Simulation summary

| Formula | Symmetry | Method | Result |
|---|---|---|---|
| Ag4Te5Se3 | P-3m1 | r2SCAN+rVV10 | volume per atom 24.3 Å³/atom |
| intermetallic LiNiIn₂ | Fm-3m, #225 | r²SCAN | E_form -0.27 eV/atom |